{"formula": "rhombohedral NaLi5Sn4", "sg": "R3m", "case": "r²SCAN geometry", "xc": "PBEsol + Boltzmann transport with a constant mean free path", "remark": "the same calculation in r2SCAN missed its lab check", "ordinary Hall coefficient for B ∥ a and ω_cτ ≪ 1 at 295 K (R_H < 0 for electrons) [×10⁻¹⁰ m³/C]": -9.33, "ordinary weak-field Hall coefficient at 295 K with the field along the c axis (negative for electron-like carriers) [×10⁻¹⁰ m³/C]": -3.50, "ordinary Hall effect (OHE) coefficient averaged over orientations at 295 K (weak field, negative for electrons) [×10⁻¹⁰ m³/C]": -7.39}
{"formula": "the reaction Cu(dmap)2* → Cu(CH3N(CH3)CH2CH(CH2)O)(dmap)* + H* on Al-terminated θ-CuAl2(001)", "case": "dmap: 1-dimethylamino-2-propoxide", "xc": "optB88-vdW//rev-vdW-DF2", "remark": "the same calculation in rev-vdW-DF2 missed its lab check", "barrier height from the adsorbed reactant to the transition state [eV]": 1.68, "transition-state energy referenced to the vapor-phase reactant [eV]": -3.16}
{"formula": "freestanding ZrO2 membrane with (101) faces and 8 cation layers, derived from the centrosymmetric Pbcn polymorph", "case": "hkl in the 5.0 × 5.6 × 5.2 Å cell setting, 3 H2O/41 Å² adsorbed on each face", "xc": "r2SCAN on r2SCAN+rVV10 geometries", "remark": "not checked against measurements", "relative energy of the parent bulk polymorph, referenced to bulk monoclinic P21/c [meV per cation]": 125.9}
{"formula": "cubic HfN (hafnium mononitride)", "sg": "Fm-3m", "case": "random distribution of nitrogen vacancies, defect-to-lattice-site ratio 2.9:100, corresponding to 6% of the nitrogen positions", "xc": "DFT-PBEsol", "density of states at the Fermi level [states/(eV atom)]": 0.32}
{"formula": "OH-terminated amorphous SiO2 (4.1 OH nm⁻²)", "case": "reaction O-H* + Ru(C6H6)(chd) → O-Ru(C6H6)(chd·H)* (Ru(C6H6)(chd) = (benzene)(1,3-cyclohexadiene)ruthenium) at a full inhibitor layer of (dimethylamino)trimethylsilane (bound by SiMe3(NMe2) + H* → SiC3H9* + C2H7N; 2.8 per nm²), 1.45 nm² surface unit cell, gas-phase pressure of 10 Pa", "xc": "transition-state theory on ωB97M-V//r2SCAN+rVV10", "remark": "not checked against measurements; a spectator ligand has slipped on or left its metal; one patch of a glass that a learned potential made; the slab has a lower form; with estimated vibrations", "Arrhenius activation energy for reaction from the adsorbed state (250 °C) [eV]": 3.56, "log10(k/s⁻¹) from the adsorbed state at 250 °C": -21.8, "base-10 logarithm of the reverse rate coefficient in s⁻¹ at 250 °C": 7.5, "log10 of forward reaction events per site per second at 250 °C, disregarding the reverse reaction": -29.3}
{"formula": "cubic aluminium phosphide", "case": "Co_i center", "xc": "hybrid DFT (HSE06)", "remark": "a lower state may be missing; this method missed its lab check", "minimum stable charge state [e]": 0.00}
{"formula": "(In, Nb) co-doped monoclinic HfO2 (P21/c) with 6.25% In and 6.25% Nb on the cation sites", "case": "fully relaxed Hf28In2Nb2O64 supercell, one special quasi-random structure", "xc": "DFT-PBEsol", "remark": "not checked against measurements", "shortest edge length of the pseudo-cubic unit cell [Å]": 5.095, "intermediate pseudocubic lattice parameter [Å]": 5.173, "max(a_pc, b_pc, c_pc) [Å]": 5.272}
{"formula": "As in place of one Sc atom in the top plane of the Sc-terminated ScSi(010) surface", "case": "axes c < a < b, As relaxes off the site", "xc": "r2SCAN+rVV10 on rescaled rev-vdW-DF2 geometries", "remark": "the same calculation in rev-vdW-DF2 missed its lab check on pure metals; metastable, as the impurity lies over 1 eV lower away from the site", "ΔE_sub (As from AsH3(g) − 3/2 H2(g), Sc to Sc(s)) [eV]": 1.17, "segregation energy relative to the equivalent site 4.8 Å below the surface (negative if this site is favored) [eV]": -1.36}
{"formula": "reaction Mo((CH3)3CN)2* + O* → Mo(CH3C(CH2)(CH3)N)((CH3)3CN)* + OH* on Mo(111)", "xc": "optB88-vdW//rev-vdW-DF2", "remark": "this method puts whole depositions too far uphill", "energy change of the surface reaction, each species adsorbed on its own [eV]": 0.52}
{"formula": "amorphous Ga-Zn oxide (Ga:Zn = 1:5)", "case": "O atom (bonded to 1 Ga and 2 Zn; 3.00 Å from the defect) at an O vacancy holding one H (charge +1; as H on metal; the missing O was bonded to 1 Ga and 3 Zn; nearest metals Zn at 1.5 Å, Zn at 2.1 Å, Zn at 2.1 Å, Ga at 2.4 Å and Zn at 3.4 Å)", "xc": "LAK on r2SCAN geometries", "remark": "such values missed their lab check; a learned potential made the glass; the sign means little, as η is near 1", "C_Q (e²qQ/h) of ¹⁷O [MHz]": -4.16}
{"formula": "Cl-terminated Si(001)-(2×1)", "case": "reaction SiCl2(g) + Cl* → SiCl3* (insertion in a surface bond) at a surface Si atom, cell cross-section 2.36 nm² parallel to the surface", "xc": "rev-vdW-DF2//r2SCAN+rVV10", "remark": "not checked against measurements", "activation barrier from the adsorbed state [eV]": 0.37, "ΔE_TS with reactants at infinite separation as reference [eV]": 0.11, "energy barrier of the reverse step [eV]": 1.42, "effective energy barrier (largest climb from any state to any later state on the path) [eV]": 0.37}
{"formula": "α-Al2O3(0001) (hydroxylated, bridging OH: 15.3 nm⁻²)", "case": "band of the bend of OH bonded to two Al (mixed with the Mo-O stretch of O bonded to Al and Mo; the 2nd highest in wavenumber of 5 such; one mode per cell) at the reacting site after the step O-H* + MoCl5 → O-MoCl4* + HCl, cell covering 1.4 square nanometres", "xc": "r2SCAN+rVV10", "remark": "such values missed their lab check in r2SCAN+rVV10; the product may have lower forms", "harmonic vibrational wavenumber ν̃ [cm-1]": 928}
{"formula": "As_2O≡Ga• near Al2O3 on cation-terminated In0.5Ga0.5As(001)", "case": "0.3 Å into the In0.5Ga0.5As from interface 2, the lower cation-terminated (001) face of In0.5Ga0.5As against Al2O3, Fermi level at the VBM of In0.5Ga0.5As, against H2 molecules", "xc": "hybrid DFT (HSE06)", "remark": "one site in one model; not checked against measurements", "defect formation energy from the H-passivated site, charge state +1 [eV]": -0.45, "defect formation energy from the H-passivated site, charge state 0 [eV]": 0.72}
{"formula": "Rb–Pd pair (neutral atoms, isolated)", "case": "head-on approach along the lowest potential curve found, at the stated c.m. energy", "xc": "scalar-relativistic Hartree-Fock", "remark": "not checked against measurements", "minimum interatomic separation R_min in a collision at 1000 eV [Å]": 0.666, "minimum interatomic separation R_min in a collision at 3000 eV [Å]": 0.4718}
{"formula": "gaseous CFI2", "case": "name: fluorodiiodomethyl radical", "xc": "binary-encounter-Bethe (BEB) theory on Hartree-Fock orbitals with an ωB97M-V threshold", "remark": "not checked against measurements", "total electron impact ionisation cross-section at 10 eV [Å²]": 0.223, "total electron impact ionisation cross-section at 12 eV [Å²]": 1.16, "total electron impact ionisation cross-section at 15 eV [Å²]": 3.24, "total electron impact ionisation cross-section at 20 eV [Å²]": 6.08, "total electron impact ionisation cross-section at 30 eV [Å²]": 9.60, "total electron impact ionisation cross-section at 50 eV [Å²]": 12.0}
{"formula": "3C-silicon carbide", "sg": "F-43m", "case": "Mo_Si center, lowest formation energy configuration for each q", "xc": "hybrid DFT (HSE06)", "remark": "not checked against measurements", "formation energy change ΔE_form at the VBM for defect charge +1 and a -1.5% hydrostatic change in cell volume [meV]": 130, "formation energy change ΔE_form at the VBM for defect charge +1 and a +1.5% hydrostatic change in cell volume [meV]": -125, "E_f(ε) − E_f(0) for charge state q = +1 with E_F at the VBM, biaxial strain ε = -2% in the (001) plane, most favorable orientation [meV]": 222, "E_f(ε) − E_f(0) for charge state q = +1 with E_F at the VBM, biaxial strain ε = +2% in the (001) plane, most favorable orientation [meV]": -138, "strain-induced shift in formation energy for the lowest-energy defect orientation, uniaxial stress along [110], -1% strain, q = +1, E_F = E_VBM [meV]": 106, "strain-induced shift in formation energy for the lowest-energy defect orientation, uniaxial stress along [110], +1% strain, q = +1, E_F = E_VBM [meV]": -34}